First-principles data

Formula & Symmetry & Functional & Atomic volume [A^3/atom] \\
\hline
Sc8C2N2Se3S & C2/m & r²SCAN & 16 \\
Co7 La3 Pd2 & #166 & GGA-PBEsol & 16 \\